First-principles data

DFT (PBEsol) run on strontium platinum hydride (SrPtH4) (#71), +2.25% shear strain between [001] and [100] finished: electron effective mass = 0.26 m_e
r2SCAN meta-GGA run on Na2TeF6 (#162), P-31m order with 33% unlike pairs finished: formation energy = -2.19 eV/atom
DFT (PBEsol) run on Ca-Pt-In compound Ca2Pt2In (#71) finished: elastic Debye temperature = 235.5 K
PET-OMat-S (machine-learned potential) run on CaTaO2 (C2/m) finished: elastic Debye temperature = 415.9 K
HSE06+D3 run on SbAlCl6 (C2/m), +0.5% biaxial strain in the (010) plane finished: volume = 32.4 Å³/atom
PET-OMAD-S (machine-learned potential) run on Ru-Cu-Rh-Al compound Ru6CuRhAl16 (#12), +1% biaxial strain in the (001) plane finished: volume = 13.8 Å³/atom
MACE-MPA-0 (machine-learned potential) run on indium gallium arsenide (In5Ga2As7) (#160) finished: volume = 28.1 Å³/atom
DFT (PBEsol) run on lithium cobalt chromium oxide (Li2CoCrO4) (#12), +0.5% uniaxial strain along [001] finished: volume = 8.2 Å³/atom